Calculated properties

## TiTaNb [P3m1]
HSE06 hybrid DFT results
remark: doubtful: it includes the strain energy of another functional's geometry
formation energy: 0.0 eV per atom

## Pb2CdSnTe4 [Cmme]
BEEF-vdW results
remark: doubtful: it includes the strain energy of another functional's geometry
formation energy: -0.3 eV per atom

## monoclinic Ag2HgSnS2Se2 [Cm]
r²SCAN+D3(BJ) results
remark: doubtful: it includes the strain energy of another functional's geometry
formation energy: -0.3 eV per atom

## orthorhombic Ti5Si [Cmmm]
SOGGA11 results
formation energy: -0.2 eV per atom

## ZrMn6AlIn3Sn2 [P-6m2], spins ferromagnetic
r2SCAN meta-GGA results
remark: doubtful: it includes the strain energy of another functional's geometry
formation energy: 0.0 eV per atom

## Zn5CdS2Se4 [P1]
r2SCAN meta-GGA results
formation energy: -0.9 eV per atom

## KClF6 [R-3m]
PET-MAD-S 1.6 (machine-learned potential) results
formation energy: -1.3 eV per atom

## In4GaSb5 [I-4]
SevenNet-l3i5+D3(BJ) (machine-learned potential) results
formation energy: 0.0 eV per atom

## trigonal PbCd2Se2Te [P3m1]
r2SCAN meta-GGA results
formation energy: -0.6 eV per atom

## CdSr2O3 [C2/m]
r2SCAN meta-GGA results
formation energy: -2.4 eV per atom

## trigonal RaMgPH [P3m1]
r2SCAN meta-GGA results
formation energy: -0.9 eV per atom

## UPt4Cu [F-43m]
DFT (PBEsol) results
remark: doubtful: the cells may be in different spin or electronic states, so their differences needn't come from the stated change
formation energy: -0.4 eV per atom

## rhombohedral Ir3AlB [R-3m]
BEEF-vdW results
remark: doubtful: it includes the strain energy of another functional's geometry
formation energy: -0.3 eV per atom

## tetragonal TlCoF3 [P4/mmm]
DFT (PBEsol) results
remark: doubtful: it relaxed to a cell whose proportions differ from the given one's by over 8%
formation energy: -1.7 eV per atom

## monoclinic Mg2Pb2P3As [C2]
HSE06 hybrid DFT results
formation energy: -0.2 eV per atom

## tetragonal Y4Fe2TiO10 [I4/mmm]
PBE+U results
formation energy: -2.9 eV per atom

## trigonal CuGaAs2Se6 [P-31c]
rev-vdW-DF2 results
formation energy: -0.1 eV per atom

## hexagonal SrLiAs [P6_3/mmc]
vdW-DF-C09 results
formation energy: -1.1 eV per atom

## rhombohedral LuMoN2 [R-3m]
vdW-DF-cx results
remark: doubtful: it includes the strain energy of another functional's geometry
formation energy: -1.4 eV per atom

## hexagonal ZrTe [P6_3mc]
rMS-RPBEl results
formation energy: -0.4 eV per atom

## trigonal ScTiPbN [P-3m1]
PET-MAD-S 1.6 (machine-learned potential) results
formation energy: -1.2 eV per atom

## orthorhombic MoRu2Al6 [Fmmm]
MS0 results
formation energy: -0.5 eV per atom

## orthorhombic CdSnP2 [Amm2]
SevenNet-0 (machine-learned potential) results
formation energy: -0.1 eV per atom
measured: CdSnP2 (I-42d): formation enthalpy -0.233 eV/atom

## rhombohedral Mg2Cd5Se2Te5 [R3m]
DFT-LDA results
remark: doubtful: it includes the strain energy of another functional's geometry
formation energy: -0.5 eV per atom